Compound  Symmetry  System  Theory  Volume [Å³/atom]
orthorhombic SrRh  Pnma  -  r2SCAN  27.4
orthorhombic UVC2  Pnma  -  r2SCAN+rVV10  11.8
monoclinic Sc2MgCu2  C2/m  non-spin-polarized  r2SCAN  18.6
monoclinic CrAs2O7  C2/c  -  r2SCAN+U  12.8